Ga4PAs2Sb (Cm) was studied in DFT-r2SCAN, where its formation energy per atom equals -0.38 eV per atom.